Simulation summary

1. reaction of HBr with WO$_2$(OH)–OWO$_2$OH (model compound for WO$_3$) that cleaves the W–O linkage in aqueous solution, 1 M pre-complexed etchant, +3 explicit H2O, new metal-ligand bond forms first: ωB97M-V/SMD//B3LYP-D4 (remark: this method missed its lab check; the metal has fewer neighbors than in many solids, so may react far more easily than its film; the metal may hold too few waters; ωB97M-V's barriers on metals are below measured ones; forms with a further bridge, which can be much lower, were left out) Gibbs free energy barrier at 25 °C (largest rise from the reactants or any preceding minimum) 43.3 kJ/mol, log10(k$_{Eyring}$/s⁻¹) per bond at 25 °C with 1 mol/L pre-associated etchant 5.2